First-principles data

DFT-HSE06 predicts that TlFeCl3F (space group Pm) has a computed direct band gap of 3.29 eV and a density ρ of 3.52 g/cm3.